HSE06 hybrid DFT run on zinc-blende BN, C-Si pair (C_B–Si_B), Q = +1, S = 1/2, point group ~Cs (remark: this charge is never the stable one) finished: net spin on all the B atoms = 0.16 electrons, net spin on all the C atoms = 0.61 electrons, net spin on all the N atoms = 0.22 electrons, net spin on all the Si atoms = 0.01 electrons
harmonic transition-state theory on rev-vdW-DF2 run on elementary step HCOOH* → HCOO* + H* on N(CH₃)₂-covered Mo(110) with 2.7 preadsorbed N(CH₃)₂ per nm², slab cell with a surface area of 1.12 nm² (remark: this method missed its lab check on clean surfaces' barriers) finished: log10 of the forward rate constant in s⁻¹ (200 °C) = 11.0, log10 of the forward rate constant in s⁻¹ (300 °C) = 11.4, log10 of the forward rate constant in s⁻¹ (400 °C) = 11.6, log10 of the backward rate constant in s⁻¹ (300 °C, per site at unit coverages) = -2.0
PBEsol on HSE06 geometries run on wurtzite AlN, vanadium-for-Al substitution, charge +1, spin 1/2, about Cs symmetry, nucleus: N with 1 V at 1.87 Å and 3 Al at 1.92 to 1.96 Å, 1.87 Å from the atom with the most spin (remark: not a gapped ground state in this method; sensitive to the k-mesh) finished: isotropic ¹⁴N hyperfine coupling a = -3.63 MHz, axial ¹⁴N hyperfine coupling b (A∥ = a + 2b) = 0.46 MHz, quadrupole coupling eQVzz/h of ¹⁴N = 0.20 MHz, net spin on the atom (in its Voronoi cell) = 0.002 electrons
LAK on r²SCAN geometries run on amorphous In-Zn-O with In:Zn = 1:2, O atom (bonded to 1 In and 2 Zn; 3.33 Å from the defect) at an O vacancy holding one H (charge -1; as H on metal; the missing O was bonded to 5 Zn; nearest metals Zn at 1.8 Å, Zn at 1.9 Å, Zn at 2.1 Å, Zn at 2.2 Å and Zn at 2.3 Å) (remark: such values missed their lab check; a learned potential made the glass; it may ionize in a larger cell; metals trap two of the electrons, and in HSE06 such forms are almost never as stable as charge +1) finished: quadrupole coupling C_Q of ¹⁷O = 4.46 MHz
PBEsol ΔSCF on HSE06 geometries run on polar-oriented GaN with SiO₂ overlayers, Si atom (bonded to 3 O at 1.63 to 1.64 Å and 1 Si at 2.37 Å; 1.4 Å from the defect's centre; 2.6 Å into the amorphous SiO2 from the interface at the Ga face (0001) of GaN) at an O vacancy (charge 0; 2.5 Å into the amorphous SiO2 from the interface at the Ga face (0001) of GaN) in a stack (remark: atoms' shifts narrowly missed their lab check; one small model of the interface; the frozen core made Si's shifts 12% too large in test molecules) finished: core-level Si 2p binding-energy shift (relative to the same atom without the defect) = -0.52 eV, initial-state part of the Si 2p shift (relative to the same atom without the defect) = -0.10 eV, final-state (screening) part of the Si 2p shift (relative to the same atom without the defect) = -0.42 eV
DD-PBE0 on HSE06 geometries run on monoclinic HfO₂, Ba-Sn pair (Ba_Hf–Sn_Hf), charge -1, spin 1/2, about C1 symmetry, nucleus: Hf with 8 O at 2.05 to 2.85 Å, 2.14 Å from the atom with the most spin finished: net spin on the atom (in its Voronoi cell) = -0.007 electrons
r²SCAN+rVV10 run on hydroxylated wurtzite ZnO(0001), with 5.6 bridging OH per nm², loss peak (mostly the O-H stretch of OH bonded to three Zn) in the infrared difference spectrum (after less before, reacting groups only, field normal to the surface, 20 cm-1 line width) of the step O-H* + HfCl4 → O-HfCl3* + HCl, 1.1 nm² cell (remark: such values missed their lab check in r2SCAN+rVV10; the slab has an unscreened polarization field; the product may have lower forms) finished: harmonic wavenumber = 3795 cm-1
r2SCAN meta-GGA run on 4H-SiC in P6₃mc, no. 186, C-P pair (C_Si–P_Si), 4H polytype, charge -1, C1 symmetry, local vibrational mode: the only one found about its light atoms, mainly a stretch of C-P (remark: further local modes may be missing; may lie within the host's longitudinal optical band) finished: harmonic wavenumber = 1012 cm-1, harmonic wavenumber (¹³C in place of ¹²C at a C 1.71 Å from the defect's P) = 983 cm-1
r2SCAN meta-GGA run on amorphous In-Ga-O with In:Ga = 1:5, O atom (bonded to 1 In and 2 Ga; 2.68 Å from the defect) at interstitial H (charge -1; as H on metal; nearest metals Ga at 1.5 Å, In at 2.3 Å, Ga at 2.3 Å, Ga at 3.5 Å and Ga at 3.5 Å) (remark: not checked against measurements; a learned potential made the glass; usually not the lowest form at this charge; includes a lasting rearrangement of the glass; without the cell's charged background, about 0.2 eV higher per unit of positive charge; with the core hole its sign may differ) finished: initial-state O 1s binding-energy shift (relative to its element's mean in the defect-free film) = -0.10 eV, initial-state O 1s binding-energy shift (relative to the same atom without the defect) = -0.05 eV
ωB97X-D3(BJ) run on the gas-phase abstraction Cu(P(CH3)3)Cp + Cl → Cu(P(CH2)(CH3)2)Cp + HCl finished: activation entropy at 298 K and 1 bar (from separated reactants, doublet path) = -116.1 J/(mol K), zero-point contribution to the activation enthalpy (from separated reactants, doublet path) = -17.5 kJ/mol
r²SCAN+rVV10 run on α-cristobalite SiO₂(101) with 4.9 single Si-OH groups per nm², reaction O-AlMe2* + O3 → O-AlMe(OOOMe)* (oxidant's insertion; following O-H* + AlMe3 → O-AlMe2* + CH4; the grafted Al is bonded to one O and one OH of the surface), in-plane supercell area 1.63 nm² finished: length of the new Al-O bond in the product = 1.83 Å, length of the new C-O bond in the product = 1.45 Å
r²SCAN with half a core hole run on amorphous In-Ga-Zn-O (In:Ga:Zn = 10:1:1), O atom (of a hydroxyl; neighbours In at 2.14 Å (which has 6 O), In at 2.25 Å (6 O), In at 2.30 Å (6 O); H at 0.989 Å; 0.99 Å from the defect) at interstitial H (charge +1; as a hydroxyl; nearest metals In at 2.4 Å, In at 2.6 Å, In at 2.7 Å, In at 2.8 Å and In at 3.1 Å), broadening = 1 eV, energy calibrated to expt. ZnO peak (remark: such values missed their lab check; a learned potential made the glass) finished: onset of the O K-edge absorption (where the cross-section reaches 0.25 Mb) = 533.38 eV, centroid of the O K-edge absorption (over 528 to 548 eV) = 540.05 eV, peak energy of the O K-edge absorption (1st of 2 peaks) = 536.1 eV, peak energy of the O K-edge absorption (2nd of 2 peaks) = 540.6 eV